First-principles data

Crystal  Space group  Case  Method  Remark  Result
MgCd5SeTe5  Pm, no. 6  -  DFT (LDA)  -  computed largest energy gap near the Fermi level 0.590 eV; computed occupied-unoccupied gap 0.590 eV
KMnVF6  P312  -  r2SCAN+rVV10  doubtful: it includes the strain energy of another functional's geometry  formation energy from the elements -3.11 eV/atom
Sc4PSe2S  P2/m  neutral P-on-Se antisite (site 1 of 2), 32-atom cell  DFT (PBEsol)  -  DOS within ~0.4 eV of EF 0.433 states/eV per atom
Cr3Si4  I4/mmm, no. 139  -  PET-OMat-S (machine-learned potential)  -  K0 197 GPa
Ni4GeSi3(100) surface  Pmn2_1, no. 31  8.3 Å film  hybrid DFT (HSE06)  doubtful: it includes the strain energy of another functional's geometry  surface energy γ 1.90 J/m²
La4RuZn3  Fmmm, no. 69  -  PET-OMat-S (machine-learned potential)  -  mean atomic volume 25.6 A^3/atom
Sn2S3Te  Pmc2_1, no. 26  two-dimensional crystal, 1 layer  DFT (r2SCAN)  doubtful: it includes the strain energy of another functional's geometry  formation energy from the elements -0.34 eV/atom
RhNiZn2(110) surface  Fm-3m, no. 225  8.2 Å film  DFT (LDA)  doubtful: it includes the strain energy of another functional's geometry  surface energy γ 2.04 J/m²
HfSiC2  P63mc  Al substituting for Si (site 1 of 2), 8.33% Al  DFT (PBEsol)  doubtful: the k-mesh, or the interpolation on it, may be too coarse  total spin moment per cell 0.372 μ_B; maximum spin magnetic moment on a single atom 0.015 μ_B
Sc4CSe3  Cmmm, no. 65  neutral vacant Sc site (13-fold site), 32-atom cell  DFT (r2SCAN)  -  largest displacement of a host atom 0.280 Å
Ti2RhNiSb2  R3m, no. 160  neutral vacant Ni site, 24-atom cell, from the pure elements  DFT (r2SCAN)  -  E_form 0.82 eV
Rb2PdCl3I(110) surface  Amm2, no. 38  10.3 Å film  DFT (r2SCAN)  -  surface energy γ 0.19 J/m²
Ti6CBi2(101) surface  I4/mmm, no. 139  19.4 Å film  DFT (PBEsol)  doubtful: the average over energy may be far from the value at the Fermi level itself, and can even change the other way  DOS within ~0.2 eV of EF 1.075 states/eV per atom
BaMgGe  P2_13, no. 198  -  SevenNet-l3i5 (machine-learned potential)  -  Voigt–Reuss–Hill shear modulus 15.47 GPa; Hill Young's modulus EH 39.88 GPa; c11 48.48 GPa; c12 22.95 GPa; c44 17.60 GPa; Poisson's ratio (Hill) 0.289
Ti6Al3C2N  P6_322, no. 182  -  PET-OMat-S (machine-learned potential)  -  Voigt–Reuss–Hill shear modulus 109.6 GPa; Hill Young's modulus EH 259.2 GPa; highest Γ-point phonon frequency of the simulation cell 667.7 1/cm; ΔH_mix relative to Ti2AlN (P63/mmc) and Ti2AlC (P63/mmc) -9.678 meV atom⁻¹; Poisson's ratio (Hill) 0.182; longitudinal wave velocity of the polycrystalline aggregate 8.305 km/s
ZnVO3  P-1  (001) surface, 19.9 Å film  vdW-DF-C09  -  ionization potential 4.33 eV
TaMo8  I4/mmm, no. 139  -  r2SCAN+SOC  -  DOS within ~0.4 eV of EF 0.535 states/eV per atom
ZrTaRu  I4mm  -  r2SCAN+SOC  doubtful: it includes the strain energy of another functional's geometry  formation energy from the elements -0.41 eV/atom
MnPt4CoNi3  Imm2, no. 44  -  DFT (PBEsol)  -  mean atomic volume 12.9 A^3/atom
Sc4Hf3Zr3Co4  P-1  -  WC  doubtful: it includes the strain energy of another functional's geometry  formation energy from the elements -0.24 eV/atom
Ga2BN3  Imm2, no. 44  neutral vacant N site (next to 1 B), 30-atom cell  DFT (LDA)  doubtful: the moment doesn't fit the electron count, so bands are partly filled on this k-mesh  total spin moment per cell 0.746 μ_B; maximum spin magnetic moment on a single atom 0.120 μ_B
SnGe2C  P-6m2, no. 187  neutral Ge-on-Sn antisite, 32-atom cell, from the pure elements  DFT (r2SCAN)  -  E_form 0.50 eV
NbCo2Ga  Fm-3m, no. 225  -  PBEsol+DMFT  -  maximum long-time d-shell magnetic moment in the paramagnetic phase 0.538 μ_B; max. instantaneous d moment 1.696 μ_B; quasiparticle mass renormalization 1.963
LiTiP2O7  P2_1, no. 4  neutral vacant O site (site 6 of 7), 44-atom cell  hybrid DFT (HSE06)  -  computed occupied-unoccupied gap 3.044 eV; total spin moment per cell 4 μ_B; maximum spin magnetic moment on a single atom 0.775 μ_B